crystal, symmetry, case, functional, remark, result
Al, Fm-3m, "cleavage through a sheet of Sb on Al sites in the (111) plane, 3.63 Sb per nm² or 1 per 4 primitive cells of the plane, neutral cell, cut between atomic planes 2.30 Å apart", r2SCAN, -, unrelaxed cleavage energy at full separation 1.371 J m⁻²
Ru, P63/mmc, "decohesion at a (0001) layer of interstitial carbon atoms, 3.95 C per nm² or 1 per 4 primitive cells of the plane, neutral cell, cut between atomic planes 2.13 Å apart", r2SCAN, -, unrelaxed E_sep (opening δ = 2.2 Å) 5.102 J m⁻²; unrelaxed cleavage energy at full separation 5.427 J m⁻²
AlN, P63mc, "decohesion at a (10-10) layer of interstitial helium atoms, wurtzite structure, 1.62 He per nm² or 1 per 4 primitive cells of the plane, neutral cell, cut between atomic planes 1.79 Å apart, with Al and N outermost on both sides", r2SCAN, -, unrelaxed cleavage energy at full separation 5.803 J m⁻²
HfO2, P21/c, "cleavage on the (010) plane, baddeleyite structure, axes a < b < c, β = 100°, cut between atomic planes 0.08 Å apart, with O outermost on both sides", r2SCAN, -, unrelaxed E_sep (opening δ = 0.15 Å) 0.207 J m⁻²; unrelaxed E_sep (opening δ = 0.3 Å) 0.709 J m⁻²; unrelaxed E_sep (opening δ = 0.45 Å) 1.362 J m⁻²; unrelaxed E_sep (opening δ = 0.55 Å) 1.829 J m⁻²; unrelaxed E_sep (opening δ = 0.6 Å) 2.063 J m⁻²; unrelaxed E_sep (opening δ = 0.8 Å) 2.963 J m⁻²
Cu, Fm-3m, "cleavage through a sheet of interstitial O in the (111) plane, 4.52 O per nm² or 1 per 4 primitive cells of the plane, neutral cell, cut between atomic planes 2.06 Å apart", r2SCAN, -, unrelaxed E_sep (opening δ = 2.2 Å) 1.955 J m⁻²; unrelaxed cleavage energy at full separation 2.140 J m⁻²
NiSi, Pnma, "decohesion between adjacent (101) planes, MnP-type structure, axes b < a < c, cut between atomic planes 0.71 Å apart, with Si outermost on both sides", r2SCAN, -, unrelaxed E_sep (opening δ = 0.15 Å) 0.137 J m⁻²; unrelaxed E_sep (opening δ = 0.3 Å) 0.469 J m⁻²; unrelaxed E_sep (opening δ = 0.45 Å) 0.902 J m⁻²; unrelaxed E_sep (opening δ = 0.6 Å) 1.378 J m⁻²; unrelaxed E_sep (opening δ = 0.8 Å) 2.004 J m⁻²; unrelaxed E_sep (opening δ = 1.05 Å) 2.690 J m⁻²
ZrC, Fm-3m, "decohesion between adjacent (211) planes, a cut that shares one atomic plane's atoms between the two sides, with C outermost on one side and Zr on the other", r2SCAN, "r2SCAN probably overstates the clean faces' magnetism; this cut was chosen for its relaxed work, and a flat one may break fewer bonds", unrelaxed E_sep (opening δ = 0.15 Å) 0.192 J m⁻²; unrelaxed E_sep (opening δ = 0.3 Å) 0.676 J m⁻²; unrelaxed E_sep (opening δ = 0.45 Å) 1.342 J m⁻²; unrelaxed E_sep (opening δ = 0.6 Å) 2.102 J m⁻²; unrelaxed E_sep (opening δ = 0.71 Å) 2.684 J m⁻²; unrelaxed E_sep (opening δ = 0.8 Å) 3.161 J m⁻²
Co, Fm-3m, "cleavage on the (100) plane, cut between atomic planes 1.73 Å apart", PBEsol, -, unrelaxed E_sep (opening δ = 0.15 Å) 0.152 J m⁻²; unrelaxed E_sep (opening δ = 0.3 Å) 0.526 J m⁻²; unrelaxed E_sep (opening δ = 0.45 Å) 1.033 J m⁻²; unrelaxed E_sep (opening δ = 0.6 Å) 1.604 J m⁻²; unrelaxed E_sep (opening δ = 0.64 Å) 1.761 J m⁻²; unrelaxed E_sep (opening δ = 0.8 Å) 2.380 J m⁻²
Al3Ti, I4/mmm, "decohesion between adjacent (001) planes, D022 structure, cut between atomic planes 2.14 Å apart, with Al outermost on one side and Ti and Al on the other", r2SCAN, r2SCAN probably overstates the clean faces' magnetism, unrelaxed E_sep (opening δ = 0.15 Å) 0.088 J m⁻²; unrelaxed E_sep (opening δ = 0.3 Å) 0.313 J m⁻²; unrelaxed E_sep (opening δ = 0.45 Å) 0.620 J m⁻²; unrelaxed E_sep (opening δ = 0.6 Å) 0.962 J m⁻²; unrelaxed E_sep (opening δ = 0.68 Å) 1.156 J m⁻²; unrelaxed E_sep (opening δ = 0.8 Å) 1.445 J m⁻²